DFT-r2SCAN gives LiLuTe2 in P-3m1 a modulus of rigidity of 24 GPa and a Young's modulus (Y) of 58 GPa.

DFT-r2SCAN predicts that LaWN3 in P-1 (no spin) has an E_form of -1.16 eV atom⁻¹.

DFT-HSE06 predicts that F4 Rb1 Sc1 in No. 46 has a calculated band gap E_g of 8.88 eV.

the study of doping limits (r2SCAN, against HSE06's band edges) predicts that monazite-type LaVO4 has a p-type doping limit above the VBM of 1.74 eV and an n-type Fermi-level pinning position below the conduction band edge of 0.03 eV.

DFT-HSE06 predicts that SrC2-I has a calculated direct gap E_g^dir of 3.80 eV.

DFT-r2SCAN predicts that the Fe1 Ga1 Nb4 (100) surface in No. 124 has a workfunction of 4.12 eV.

DFT-r2SCAN gives the FeSi-type PtGa (201) surface a surface energy σ of 1.34 J/m².

DFT-HSE06 gives MgV2O6·2H2O in No. 12 a calculated band gap E_g of 4.38 eV.

DFT-r2SCAN predicts that the Ru4 Sc3 W1 (221) surface in No. 123 has a workfunction of 3.61 eV.

DFT-r2SCAN gives the Co2 Ge3 (100) surface in No. 15 a surface energy σ of 1.20 J/m².

DFT-HSE06 predicts that Na5 Sb1 Se8 W1 in No. 119 has a calculated band gap E_g of 2.05 eV.

DD-r2SCANH gives Rh2O3(II)-type Al2O3 a calculated band gap E_g of 9.45 eV. In the lab, Al2O3 (hR10, R-3c) shows a band gap of 8.7 eV (ceramic, >99% purity).

r2SCAN+rVV10 predicts that the Cu1 In1 Te2 (201) surface in No. 92 (remark: may be polar) has a surface energy σ of 0.43 J/m².

r2SCAN+rVV10 gives Al1 As1 Ge2 O8 in No. 71 a calculated band gap E_g of 2.05 eV.

DFT-r2SCAN gives BaBi2Se4 in Imma a calculated direct gap E_g^dir of 1.41 eV.

optB86b-vdW gives As1 In1 S1 in No. 156 a net magnetic moment μ of 0.00 μB/atom.